| Crystal | Symmetry | Method | Remark | Energy of mixing from ScCuGa and ScAuGa in the Pnma structure [meV/atom] |
|---|---|---|---|---|
| Au3CuGa4Sc4 | Pm | LDA | doubtful: it includes the strain energy of another functional's geometry | 5.548 |
| AuCuGa2Sc2 | Pmc21 | TM | doubtful: it includes the strain energy of another functional's geometry | 3.62 |